Simulation summary

Calculations on the (010) surface of Ti6Ir5 [Cmmm] (19.0 Å film) with r2SCAN yield a density of states N(E) averaged over approximately EF ± 0.2 eV of 0.689 states/eV per atom. With r2SCAN, we obtain for the (101) surface of WPt5Cu4 [P4/mmm] (10.9 Å film) a density of states N(E) averaged over approximately EF ± 0.2 eV of 0.717 states/eV per atom.